| crystal | space group | case | method | remark | result |
|---|---|---|---|---|---|
| YCuOS | R-3m | - | PBEsol | doubtful | electron effective mass 0.95 m_e |
| Ag2NaK3Te3 | Amm2 | - | r²SCAN | - | density 4.537 g/cm³; mean distance to the nearest neighbour 3.144 Å; lattice constant a 5.142 Å; lattice constant b 13.02 Å; lattice constant c 8.078 Å; mean distance from Na to its 12 nearest neighbours 3.550 Å |
| ZnCdSSe | P-4m2 | cell parameters taken from MgZnSSe | N12 | without LO-TO splitting | highest zone-center phonon 318 cm-1 |
| Al2Ga3P5 | I-4m2 | - | LDA | - | volume 20 Å³/atom |